Computed values

structurally amorphous Ti₃₆Al₂₄O₄₀, melt-quenched by GGA-PBEsol (remark: its elements have begun to separate, so it may depend on the cell's size; not fully relaxed; a learned potential made the glass) => shortest distance from Al to the nearest Al 2.46 Å, shortest distance from Al to the nearest Ti 2.50 Å, shortest distance from Al to the nearest O 1.72 Å, shortest distance from Ti to the nearest Ti 2.54 Å, shortest distance from Ti to the nearest O 1.78 Å, shortest distance from O to the nearest O 2.33 Å